Simulation summary

compound; symmetry; system; method; remark; result; observed
AuGa; Pnma; -; GGA-PBE; -; average DOS within approximately ±0.2 eV of the Fermi level 0.227 states/eV per atom; -
In4AlP3As2; R3m; (11-20)-oriented surface, 8.3 Å thick layer; HSE03; -; E_vac − E_VBM 5.53 eV; -
scandium monosulfide; Immm; -; GGA-PBE; -; "average DOS within approximately ±0.4 eV of the Fermi level 0.543 states/eV per atom; directionally averaged bare plasma frequency 6.509 eV; bulk resistivity × MFP, directional mean 8.715 10⁻¹⁶ Ω m²"; -
quartz-type germanium dioxide; -; Al incorporated on the Ge sublattice, with 16.7% aluminum; HSEsol; -; "calculated largest gap near E_F 3.816 eV; calculated energy gap between occupied and unoccupied states 0.711 eV; total magnetization of the cell 1 μ_B; largest on-site spin moment 0.355 μ_B"; undoped GeO2 (hexagonal, quartz type, P3121): band gap 6.6 eV
TaSiAs; P4/nmm; Nb incorporated on the Ta sublattice, 1 of 8 replaced; PET-OMat-S (machine-learned potential); -; substitution energy -0.26 eV; -
Ta2W2CN3; Cmm2; neutral missing C atom, 32-site supercell; DFT-LDA; -; "average outward breathing displacement of the defect's nearest neighbours -0.010 Å; maximum displacement of a host atom from its unrelaxed position 0.043 Å"; -
PdNiGe; P4/nmm; (100)-oriented surface, 7.3 Å thick layer; RPBE; -; calculated energy band gap 0.00 eV; -
LaIn3; Pm-3m; (111)-oriented surface, 10.9 Å thick layer; GGA-PBE; doubtful: it includes the strain energy of another functional's geometry; specific surface energy 0.68 J/m2; -